Simulation summary

amorphous In-Ga-Zn-O (In:Ga:Zn = 2:1:2), Zn atom (neighbours O at 1.98, 2.02 and 2.08 Å; H at 1.59 Å; nearest metal Ga at 2.78 Å; 1.59 Å from the defect) at an O vacancy holding two H (charge 0; as two H on metals; the missing O was bonded to 2 In, 1 Ga and 1 Zn; nearest metals Zn at 1.9 Å, In at 2.2 Å, Ga at 2.3 Å, In at 2.6 Å and Zn at 3.1 Å)
functional: HSE06 on r2SCAN geometries
remark: such values missed their lab check; a learned potential made the glass; includes a lasting rearrangement of the glass
⁶⁷Zn quadrupolar coupling constant C_Q: 31.1 MHz
electric-field-gradient (EFG) asymmetry η: 0.52

alpha-cristobalite SiO2 (101) surface, single silanol coverage 4.9 /nm², reaction O-Zr(NMe2)3* + H2O + H2O → O-Zr(NMe2)2(OH)* + HNMe2 + H2O (co-reactant's ligand exchange; following O-H* + Zr(NMe2)4 → O-Zr(NMe2)3* + HNMe2; the grafted Zr is bonded to one O and one OH of the surface), 1.63 nm² slab cell
functional: HSE06-D3(BJ)//r2SCAN+rVV10
remark: r2SCAN+rVV10 missed its lab check on barriers; a barrierless path may exist
activation energy with respect to the adsorbed reactant: 0.26 eV
saddle-point energy relative to the separated reactants: -0.87 eV
reverse activation energy from the adsorbed products: 0.65 eV
overall energy barrier including desorption (largest rise from any state to a later one): 0.96 eV

Cr in place of Al at the 180° domain wall on (21-30) in wurtzite AlN, an IDB* with a kink every 2½ cells, whose step moves those kinks, charge 0, one defect per 82 Å² of wall
functional: r2SCAN on r2SCAN+rVV10 geometries
remark: not checked against measurements
domain-wall binding energy of the defect (positive = bound): 0.225 eV
absolute energy difference between the two domains: 0.000 eV

tetragonal MgPt5P (magnesium platinum phosphide) (space group #123), r2SCAN lattice parameters and atomic positions
functional: DFT-PBEsol
ballistic-limit conductance per cross-sectional area, current crossing the (001) plane: 0.474 ×10¹⁵ S/m²
ballistic-limit conductance per cross-sectional area, current crossing the (100) plane: 0.485 ×10¹⁵ S/m²
ballistic-limit conductance per cross-sectional area, current crossing the (110) plane: 0.495 ×10¹⁵ S/m²
ballistic-limit conductance per cross-sectional area, current crossing the (101) plane: 0.496 ×10¹⁵ S/m²
ballistic-limit conductance per cross-sectional area, current crossing the (111) plane: 0.502 ×10¹⁵ S/m²

Ni–Tl pair (neutral atoms, isolated), lowest state found, impact parameter b = 0, vs. Ecm
functional: scalar-relativistic Hartree-Fock
remark: not checked against measurements; lacks spin-orbit coupling, which matters here
closest-approach distance at 3 eV: 2.078 Å
closest-approach distance at 10 eV: 1.730 Å
closest-approach distance at 30 eV: 1.446 Å
closest-approach distance at 100 eV: 1.152 Å

bare Ru(0001), reaction [C6H6N]* + Hf(MeCp)2Me(OMe) → Me* + [C6H6N]Hf(MeCp)2(OMe)* (Hf(MeCp)2Me(OMe) = methoxo(methyl)bis(methylcyclopentadienyl)hafnium) at a full inhibitor layer of aniline (bound by aniline → C6H6N* + ½ H2; 1.9 per nm²), 1.57 nm² cell
functional: rev-vdW-DF2//r2SCAN+rVV10
remark: not checked against measurements
ETS − E(separated reactants): -0.21 eV
energy barrier with respect to the adsorbed state: 0.69 eV
reaction energy to the adsorbed products, relative to the separated reactants: -1.38 eV

cubic InP (indium phosphide) (space group #216), O substituting for P at the (110) antiphase boundary, after in-plane rigid-body translation from the ideal configuration, in the +1 charge state
functional: PBEsol on r2SCAN geometries
remark: not checked against measurements; the reference site may not be converged
segregation energy at the site closest to the fault plane (negative = bound): 0.276 eV
E_seg at the most stable site near the fault, negative for binding: -0.262 eV

clean amorphous InGaZnO4, C atom (bonded to 3 H and N; one of 2 alike) of intact adsorbed HNMe2, areal coverage of 0.86 per square nanometer
functional: r2SCAN ΔSCF on r2SCAN+rVV10 geometries
remark: not checked against measurements; one small patch, and a learned potential made the glass
core-level C 1s binding-energy shift (relative to C bonded to 3 H and N in gaseous HNMe2): 0.62 eV
initial-state part of the C 1s shift (relative to C bonded to 3 H and N in gaseous HNMe2): 1.79 eV
final-state (screening) part of the C 1s shift (relative to C bonded to 3 H and N in gaseous HNMe2): -1.17 eV